DFT results

Crystal & Symmetry & Theory & L* & CIE a* & CIE b* & Metric chroma C*$_{ab}$ \\
\hline
La$_4$CoCu intermetallic & P2$_1$/m & r²SCAN & 83 & -1 & 3 & 3 \\
La$_6$Mg$_{23}$As (lanthanum magnesium arsenide) & Fm$\bar{3}$m & r²SCAN & 86 & 0.00 & 8 & 8 \\
CaYCu$_4$ intermetallic & Imm2 & r²SCAN & 83 & 2 & 9 & 9 \\
La$_2$MgGa$_4$Al$_3$ intermetallic & P$\bar{4}$m2 & r²SCAN & 82 & 0.00 & -1 & 1 \\
BiAlTaO6 & P312 & r²SCAN & 51 & 0.00 & 0.00 & 0.00 \\
Ba$_3$LaZn$_4$ intermetallic & P4/mmm & r²SCAN & 82 & -3 & 2 & 4 \\
HfPS & Immm & r²SCAN & 65 & -1 & -8 & 8 \\
LaCdSnH (lanthanum cadmium tin hydride) & P4/nmm & r²SCAN & 79 & -2 & -1 & 2 \\
CaAg$_9$Bi$_2$ intermetallic & R$\bar{3}$m & r²SCAN & 86 & -2 & 14 & 14 \\
Nb$_2$Ru$_5$Ge (niobium ruthenium germanide) & Pbam & r²SCAN & 81 & -2 & -3 & 4 \\
Pd2Pt6Al & P42/mnm & r²SCAN & 87 & 0.00 & 5 & 5 \\
CaInAl intermetallic & Pnma & r²SCAN & 82 & -2 & -2 & 3 \\